{"formula": "Bi2Ti4V", "sg": "I4/mcm, tetragonal", "xc": "r2SCAN meta-GGA", "remark": "without LO-TO splitting", "highest optical phonon frequency at Γ [cm⁻¹]": 365}
{"formula": "C6MoSi5", "sg": "P3m1, trigonal", "case": "neutral Si-site vacancy (V_Si) (site 4 of 5), supercell size: 48 atoms", "xc": "BLYP", "N(E) within ~0.4 eV of E_F [states/eV per atom]": 0.227}
{"formula": "BiCsNa2", "sg": "Pmmn, orthorhombic", "xc": "DFT (PBEsol)", "E_f [eV per atom]": -0.4}
{"formula": "YbH2O2Cl", "sg": "P21/m", "case": "(010) surface, 7.0 Å film", "xc": "r2SCAN+D3(BJ)", "remark": "4f levels left out", "computed E_gap [eV]": 5.2}
{"formula": "(100) CdHg2S3 surface", "sg": "I-4m2, tetragonal", "case": "4.1 Å thick film", "xc": "HSE06 hybrid DFT", "surface formation energy [J/m²]": 0.2}
{"formula": "Rh5Si3", "sg": "Pbam, orthorhombic", "xc": "DFT (PBEsol)", "N(E) within ~0.4 eV of E_F [states/eV per atom]": 0.475}
{"formula": "(11-20) BCaSi surface", "sg": "P-6m2, hexagonal", "case": "10.6 Å thick film", "xc": "DFT-LDA", "surface formation energy [J/m²]": 1.7}
{"formula": "MoNb2Te16V4W", "sg": "Amm2, orthorhombic", "xc": "HSE06 hybrid DFT", "remark": "doubtful: the cells may be in different spin or electronic states, so their differences needn't come from the stated change", "N(E) within ~0.4 eV of E_F [states/eV per atom]": 0.289, "spin polarization ratio near the Fermi energy [%]": 23.46, "largest single-site spin moment (m_max) [Bohr magnetons]": 1.678}
{"formula": "GeSnTe3", "sg": "P-31m, trigonal", "case": "two-dimensional crystal, 2 layers thick", "xc": "HISS", "N(E) within ~0.2 eV of E_F [states/eV per atom]": 0.366}
{"formula": "CsAlTe2", "sg": "I4/mcm", "case": "(100) surface, 13.5 Å film", "xc": "r2SCAN meta-GGA", "surface formation energy [J/m²]": 0.2}
{"formula": "Pb3S2Te", "sg": "C2/c, monoclinic", "case": "Ag incorporated on the Pb sublattice (Ag_Pb) (site 1 of 2), substituted fraction x = 1/18", "xc": "r2SCAN meta-GGA", "remark": "doubtful", "substitution energy [eV]": 1.2}
{"formula": "Ta4Co5Sb5", "sg": "I-4", "xc": "MS1", "computed widest gap in the density of states around E_F [eV]": 1.141, "computed highest occupied to lowest unoccupied eigenvalue gap [eV]": 1.141}
{"formula": "(100) CuRb2S4Ta surface", "sg": "Fddd, orthorhombic", "case": "4.1 Å thick film", "xc": "r2SCAN meta-GGA", "average nearest-neighbor distance [Å]": 2.503, "slab thickness between the outermost nuclei [Å]": 3.839, "minimum interatomic distance [Å]": 2.112}
{"formula": "AlCrPt2", "sg": "P4/mmm, tetragonal", "case": "neutral Cr-on-Pt antisite defect (Cr_Pt), supercell size: 32 atoms", "xc": "r2SCAN meta-GGA", "remark": "doubtful: the run may have ended in a false, metastable or unconverged electronic or spin state", "N(E) within ~0.4 eV of E_F [states/eV per atom]": 0.494, "spin polarization ratio near the Fermi energy [%]": 37.07, "total magnetic moment per cell [Bohr magnetons]": 33.83}
{"formula": "AlPt2", "sg": "I4/mmm, tetragonal", "xc": "r2SCAN meta-GGA", "lattice constant a [Å]": 2.849, "lattice parameter c [Å]": 10.78}
{"formula": "Ag6Sn2Zn", "sg": "Immm, orthorhombic", "case": "neutral Ag-site vacancy (V_Ag) (10-fold site), vs. pure elements, 27 atoms/cell", "xc": "DFT-LDA", "remark": "doubtful: it includes the strain energy of another functional's geometry", "ΔE_f [eV]": 1.1}